Ba2SnTiO6 (space group Fm-3m), +2% uniaxial strain along [001] by rigid-ion Morse (force field) => energy difference ΔE with respect to the unstrained lattice 2.523 meV atom⁻¹, applied uniaxial stress (σ > 0 for tension) 2.950 GPa
Pd3AuCu4 (space group Pmm2), -3% uniaxial strain along [001], other dimensions held by GGA-PBEsol => energy difference ΔE with respect to the unstrained lattice 12.87 meV atom⁻¹
Ru3NiCuAl3 (space group Amm2), +1% biaxial strain in the (001) plane by MACE-MPA-0 (machine-learned potential) => energy difference ΔE with respect to the unstrained lattice 2.651 meV atom⁻¹, average in-plane normal stress (+ tensile, − compressive) 3.164 GPa
P-gold(I) bromide, -1.5% uniaxial strain along [100] by PBE+D3(BJ) => energy difference ΔE with respect to the unstrained lattice 0.268 meV atom⁻¹, applied uniaxial stress (σ > 0 for tension) -0.210 GPa